First-principles data

## silver, (001) thin film, about 10 Å thick
RPBE results
density of states within about 0.2 eV of the Fermi level: 0.260 states/eV per atom

## Pt2Mo-type Ni2V in Immm, orthorhombic, (010) face, 8.8 Å film
optB86b-vdW results
density of states within about 0.2 eV of the Fermi level: 1.270 states/eV per atom

## Ti2CN in R-3m, (11-20) surface, 6.1 Å film
DFT (PBE) results
density of states within about 0.2 eV of the Fermi level: 0.585 states/eV per atom

## HfO8TiW2 in Cmmm, orthorhombic, (010) face, 3.4 Å film
r2SCAN meta-GGA results
density of states within about 0.2 eV of the Fermi level: 0.515 states/eV per atom

## rutile VO2 in P42/mnm, (100) surface, 11.3 Å film
DFT (PBEsol) results
density of states within about 0.2 eV of the Fermi level: 0.472 states/eV per atom
spin polarisation near the Fermi level: 79.55 %
largest spin moment on one atom: 0.975 μB

## CGe2Si in P3m1, trigonal
DFT (PBEsol) results
density of states within about 0.2 eV of the Fermi level: 0.186 states/eV per atom
mean Fermi velocity: 4.644 10⁵ m/s

## Pt2GeSi, (100) film, about 7 Å thick (on the ordered crystal's own axes), with Pb for the outermost Ge
r²SCAN+SOC results
density of states within about 0.2 eV of the Fermi level: 0.375 states/eV per atom

## FeLiP in P4/nmm, tetragonal, (100) face, 3.7 Å film
DFT (PBE) results
remark: doubtful
density of states within about 0.2 eV of the Fermi level: 0.994 states/eV per atom